At the r2SCAN+rVV10, against HSE06's band edges level, a nickel interstitial defect in tetragonal In$_2$AlSb$_3$ (I$\bar{4}$m2) shows a defect's donor level, below the conduction-band bottom of 0.84 eV and a defect's deepest level, from the nearer band edge of 0.10 eV.
At the r2SCAN level, Ba5Y8Zn4O21 (I4/m) shows a volume of 14 Å³/atom.
According to r2SCAN+rVV10, monoclinic Hg$_6$Tl$_2$Te (C2/c) has a formation energy of -0.1 eV/atom.
At the r2SCAN level, Ti$_2$SnC MAX phase (P6$_3$/mmc) shows a density of 6.32 g/cm³, an energy above competing phases of -40 meV/atom, a cohesive energy of 5.86 eV/atom and a states at Fermi level of 0.43 per eV per atom. When it is measured, the density is 6.4 g/cm³ (theoretical density from lattice parameters).
At the r2SCAN level, hexagonal Li$_{32}$MnTa$_{31}$O$_{64}$ (P$\bar{6}$m2) shows a calculated band gap of 0.8 eV.
According to r2SCAN, monoclinic Li$_2$C$_2$O$_4$ (P2$_1$/c) has a shear modulus of 23 GPa and a Young's modulus of 54 GPa.
At the r2SCAN level, tetragonal HoHfN$_2$ (P4/mmm) shows a formation energy of -1.9 eV/atom.
According to r2SCAN, cubic Sr$_4$Al$_6$O$_{12}$Se (I$\bar{4}$3m) has a shear modulus of 35 GPa and a Young's modulus of 92 GPa.
According to r2SCAN+rVV10, NiAs-type CoSb has a net magnetic moment of 0.0 μB/atom.
At the G0W0 from r2SCAN level, alpha-HfW$_2$O$_8$ (start: r²SCAN) shows a least direct gap by G0W0 from r2SCAN of 6.42 eV and an excess of the least direct gap over the band gap by G0W0 from r2SCAN of 0.09 eV.
At the the study of doping limits (r2SCAN, against HSE06's band edges) level, orthorhombic GaOF (Pnma) shows a p-type doping limit above the valence-band top of 1.76 eV and a n-type doping limit below the conduction-band bottom of 0.69 eV.
At the r2SCAN level, the (31-2) surface of La5Pt4 (C2/m) shows a work function of 3.0 eV.
At the r2SCAN level, hexagonal Mn$_3$Al$_9$Sn (P6$_3$/mmc) shows a net magnetic moment of 0.0 μB/atom.
According to r2SCAN, Cu3Au-type Pt$_3$In(111) (remark: on (111), next to Pt) has a barrier to splitting adsorbed H2O in r2SCAN of 0.91 eV, a barrier to splitting gaseous H2O in r2SCAN of 0.55 eV and a transition-state energy for splitting H2O in r2SCAN of 0.553 eV.
At the r2SCAN level, the (01-11) surface of Hf4Al2CN (P-3m1) shows a surface energy of 1.9 J/m2.
According to r2SCAN, hexagonal YCuGe (P6$_3$/mmc) has an energy of the cheapest swap of two unlike atoms of 1.37 eV.
According to r2SCAN, the (10-2) surface of Pd5Se4 (P21/c) has an adsorption energy of whole H2O in r2SCAN of -0.47 eV.
At the HSE06 level, triclinic CsSnSe$_3$ (P$\bar{1}$) shows a calculated least direct gap of 2.14 eV and a calculated band gap with spin-orbit coupling of 1.89 eV.
At the r2SCAN+rVV10 level, monoclinic ZrGeTe$_3$ (C2/m) shows a formation energy of -0.6 eV/atom.
At the r2SCAN level, rhombohedral Ta$_3$C (R$\bar{3}$m) shows an adsorption energy of H by r2SCAN of -1.43 eV.
At the HSE06 level, CaSmAlO4 (I4mm) (remark: 4f levels left out) shows a calculated least direct gap of 5.43 eV and a calculated band gap with spin-orbit coupling of 4.89 eV.
According to r2SCAN, Zr4PbC2 (Cmcm) has a formation energy of -0.7 eV/atom.
According to r2SCAN, cubic ZrZn$_3$(211) (Pm$\bar{3}$m) has a work function of 3.7 eV.
At the the study of adsorption in BEEF-vdW (on RPBE's structures) level, the (10-10) surface of CoNiAs2 (P-3m1) shows a spread of the adsorption energy of H over BEEF-vdW's ensemble of 0.12 eV, a spread of the adsorption energy of O over BEEF-vdW's ensemble of 0.33 eV and a spread of the adsorption energy of H less that of O over BEEF-vdW's ensemble of 0.28 eV.